{"compound": "HfTi2N", "space_group": "Cmmm", "system": "(100) surface, 9.1 Å film", "method": "DFT-r2SCAN", "work function [eV]": 4.29}
{"compound": "Sr₂InSn (110)", "space_group": "#225", "system": "11.3 Å thick layer", "method": "vdW-DF-cx", "remark": "doubtful: it includes the strain energy of another functional's geometry", "surface formation energy [J/m²]": 0.65}
{"compound": "CsGeBiBr₆", "space_group": "#149", "method": "DFT-HSE06", "lattice constant a [Å]": 7.369, "c-axis length [Å]": 8.180}
{"compound": "Zr5Ni2", "space_group": "C2/c", "method": "DFT-HSE06", "calculated energy band gap [eV]": 0.00}